Calculations on the second transition state of the Si-N bond-breaking wet-etch reaction between aqueous H3PO4 and Si(OH)3-NHSiH3 (SiN_x cluster model) (3 further explicit waters, etchant at 1 mol/L, associative path; at this point: Si-N breaks) with B3LYP-D4/C-PCM yield a Si-N distance (bond to the leaving group) of 2.559 Å and a magnitude of the imaginary frequency of 125 cm-1.